Computed values

With r2SCAN+rVV10//rev-vdW-DF2, we obtain for CH3CH2O/Co(0001) (remark: the same calculation in rev-vdW-DF2 missed its lab check) a ΔE_form with CH4, H2O and H2 gases as the energy reference of 0.61 eV.
Calculations on the precursor complex in the gas-phase ligand metathesis of BBr3 with AlCl3 giving BBr2Cl and AlBrCl2 (singlet state) with r2SCAN-D4//ωB97X-D3(BJ) (remark: not checked against measurements) yield an enthalpy at 298 K with respect to the infinitely separated reactants of -30.0 kJ/mol.
Calculations on an O atom (bonded to 4 Ga; 3.62 Å from the defect) at an O vacancy (charge 0; the missing O was bonded to 3 Ga; nearest metals Ga at 1.6 Å, Ga at 1.7 Å, Ga at 2.4 Å, Ga at 2.8 Å and Ga at 3.2 Å) in amorphous In-Ga-Zn oxide (In:Ga:Zn = 1:4:1) with HSE06 on r2SCAN geometries (remark: such values missed their lab check; a learned potential made the glass) yield a ¹⁷O quadrupole coupling C_Q (eQV_zz/h) of 2.93 MHz.
Calculations on Cl on O's site in amorphous In-Ga-Zn oxide (In:Ga:Zn = 5:1:6) (at an O site originally bonded to Ga at 1.84 Å, In at 2.06 Å, In at 2.16 Å, Fermi level at the conduction band minimum, against ½Cl2 and ½O2) with HSE06 (relaxed in HSE06) (remark: a learned potential made the glass; not checked against measurements; one site in one model) yield a charged-state formation energy (q = +1) of 1.90 eV.
With r2SCAN+rVV10, we obtain for the reaction BH3(g) → BH2* + H* (dissociative adsorption; BH2 goes to the Ge atom and H to the Si atom) at two neighbouring rebonded atoms at a step's foot (bare Si and bare Ge) on Si(001)-(2×1):H surface with SB steps of the rebonded type, bare only at the reaction site (4.73 nm² simulation cell) a zero-point energy correction to the reaction energy from the separated reactants to the product of 0.08 eV.
Calculations on the reaction Ru(CH2CHCHCH2)(PhEt)(g) + 12 HCOOH(g) → Ru(s) + 24 CO(g) + 20 H2(g) (PhEt: ethylbenzene) with CCSD(T) with measured sublimation enthalpies yield a reaction enthalpy at 298 K of 16.95 eV.
Calculations on the gas-phase dissociative ionization e⁻ + GaCl2(SMe) → GaCl2 + SMe⁺ + 2 e⁻ with B2GP-PLYP-D3(BJ)//ωB97X-D3(BJ) (remark: not checked against measurements) yield a 0 K thermochemical limit for the reaction of 12.41 eV.
With optB88-vdW on rev-vdW-DF2 geometries, we obtain for an ordered monolayer of the sulfonic acid C6H6O3S (R-SO3H → RSO3* + H*, R = phenyl, H* on a surface anion) on clean (111) facet of Cu2O (molecular coverage 3.23 nm⁻², 1 per periodic cell) (remark: this kind of calculation missed its lab check; such changes were mostly too negative; a non-stoichiometric surface may be more stable; includes a rearrangement of the surface) a coating-induced work function change Δφ from the vacuum level shift under flat-band conditions of -1.01 eV.
With PBEsol on HSE06 geometries, we obtain for a P-on-Si substitution (P(Si)) in orthorhombic Si2N2O (Cmc21, No. 36) (charge -2, spin 1/2, about C1 symmetry, nucleus: Si with 3 N at 1.63 to 1.78 Å and 1 O at 1.66 Å, 3.94 Å from the atom with the most spin) (remark: this charge is never the stable one; the isotropic part lacks core polarization) a Fermi-contact hyperfine coupling a for silicon-29 of -6.94 MHz and a ²⁹Si anisotropic hyperfine parameter b (with A∥ = a + 2b) of -1.56 MHz.
With B2GP-PLYP-D3(BJ)//ωB97X-D3(BJ), we obtain for gaseous PbMe2 (name: dimethyllead) (remark: not checked against measurements) an IP_vert of 8.00 eV, an adiabatic IP of 7.69 eV, an electron affinity at the fixed neutral geometry of 0.54 eV, an electron affinity (adiabatic) of 0.63 eV and an E(neutral) − E(anion) at the anion's equilibrium geometry of 0.64 eV.
Calculations on the reaction Cl* + H* → HCl(g) (recombinative desorption) at the two atoms of one dimer (Si-Cl and Si-H) on otherwise H-terminated Si(001)-(2×1) (2.36 nm² simulation cell) with HSE06-D3(BJ)//r2SCAN+rVV10 (remark: not checked against measurements) yield an energy change of reaction, final state = separated products of 3.02 eV.
With RPBE, we obtain for the fcc Cu(111) / 4 atomic planes of fcc Ir(111) / fcc Cu(111) junction (stack listed bottom to top, 13:12:13 surface unit cells, maximum strain 2.1%, twist between close-packed rows of successive crystals 16° then 16°, leads aligned) (remark: the same calculation in r2SCAN missed its lab check; an idealized interface) an adhesion energy of the Ir/upper Cu interface of 2.57 J/m².
Calculations on interstitial F in amorphous InGaZnO4 of low density (4.75 g/cm³) (at a site where it rests at charge -1 as a fluoride ion, with F bonded to In at 2.26 Å, In at 2.28 Å, Fermi level at the conduction band minimum, against ½F2) with DD-PBE0 (remark: a learned potential made the glass; not checked against measurements; one site in one model) yield a charged-state formation energy (q = -1) of -4.16 eV.
Calculations on polar orthorhombic (Pca21) Hf0.5Zr0.5O2 with Sn on 6.25% of the cation sites (stress-free, one quasi-random Hf15Zr15Sn2O64 cell, uniform polarization reversal with the polar and spacer layers swapping roles) with LDA (remark: the same calculation in r2SCAN+rVV10 missed its lab check; another path to the same state is lower; real films switch at far lower fields) yield an intrinsic switching field from the maximum slope of the energy path, forward of 18.3 MV/cm and an E_c,int from the path's maximum slope, backward direction of 18.7 MV/cm.
With scalar-relativistic r2SCAN, we obtain for an isolated pair of neutral Na and Co atoms (lowest electronic state found, relative to the separate atoms) (remark: not checked against measurements; r2SCAN's free Co atom has a configuration that isn't the lowest in CCSD(T)) a pair potential V(r) at r = 0.8 Å of 125.7 eV, a pair potential V(r) at r = 0.9 Å of 78.23 eV, a pair potential V(r) at r = 1 Å of 48.17 eV, a pair potential V(r) at r = 1.1 Å of 29.79 eV, a pair potential V(r) at r = 1.2 Å of 18.84 eV and a pair potential V(r) at r = 1.3 Å of 11.88 eV.
With PBEsol ΔSCF on r2SCAN+rVV10 geometries, we obtain for a Cl atom (in Cl4Nb; bonded to Nb) of reacted NbCl5 (split into Cl4Nb (on Rh) and Cl (on Rh)) on adsorbate-free Rh(111) (surface coverage 1.01 nm⁻²) (remark: its lab check passed, but had no case like this; other products may be lower) a Cl 2p3/2 binding energy (referenced to the Fermi level, calibrated to one measured line) of 198.06 eV.